chalcopyrite SnMgAs2 (space group I-42d) was studied in HSE06+D3, where its volume equals 26.4 Å³/atom.

Within r²SCAN+D4, Bi8Te3 (space group R-3m) is found to have a computed electronic band gap of 0.00 eV.

Within r²SCAN+rVV10, CdCu2GeTe3Se (space group Cm) is found to have a κ_lat along the a axis at 300 K from the phonon Boltzmann equation in r2SCAN of 4.52 W/(m·K), a κ_lat,b (300 K, BTE, r2SCAN) of 4.25 W/(m·K), a lattice thermal conductivity along [001] at 300 K obtained by solving the BTE with r2SCAN force constants of 3.95 W/(m·K), a κ-weighted median phonon MFP (r2SCAN, BTE, 300 K) of 102.9 nm, a κL (avg., isotopically pure, 300 K, r2SCAN-BTE) of 4.21 W/(m·K) and a Γ_4ph/Γ_total of heat-carrying phonons at 300 K (r2SCAN, BTE) of 15.2 %.

As measured, CuAl0.5Ga0.5Se2 (alloy, I-42d) has an electronic permittivity of 6.48 (single crystal, in the basal plane, from reflectivity at 3000-4000 cm-1, infrared reflectivity). Cu2GaAlSe4 (space group I-4) was studied in r2SCAN meta-GGA, where its clamped-ion permittivity ε∞ computed with the r2SCAN functional equals 8.09.

Within Boltzmann equation in the hybrid HSE06, EuB2S4 (space group P21/c) (temperature: 300) is found to have an average phonon linewidth-to-frequency ratio at 300 K from the Boltzmann transport equation with HSE06 of 1.70 % and a wave-like tunneling fraction of κL at 300 K from the Boltzmann transport equation with HSE06 of 12.00 %.

Ce2OS2 (space group P21/c) was studied in HSE06 hybrid DFT, where its computed electronic band gap equals 2.72 eV.

Ru3FeCe2 (space group R-3m) was studied in r²SCAN+DMFT at 600 K with a fixed double counting and no 4f levels on trivalent Ce, where its α_DMFT(λ = 5000 nm) equals 38.3 per μm, its paramagnetic gap from the DMFT optics calculation equals 0.0 eV, its ∫σ_DMFT(ω)dω/∫σ_band(ω)dω for ħω below 0.5 eV equals 106 %, its DMFT reflectance at 5000 nm equals 88 % and its solar-weighted absorptance of a smooth, flat surface from dynamical mean-field theory equals 34 %.

WCa2O5 (space group P21/c) was studied in HSE06 hybrid DFT, where its ε∞ equals 3.91, its lowest Γ-point optical vibrational wavenumber equals -118 cm-1 and its maximum zone-center phonon frequency with LO-TO splitting equals 892 cm-1.